Q: What does DFT-r2SCAN give for Zn-doped Σ5 (210)[001] symmetric tilt grain boundary in fcc Cu (substituting for Cu, 1.17 solute atoms per nm²)?
A: The nearest-neighbour Zn–Cu spacing (minimum) is 2.62 Å, the net Bader charge of the Zn solute atom is 0.27 e and the segregation-induced normal expansion of the grain boundary, relative to the undecorated boundary is 0.03 Å.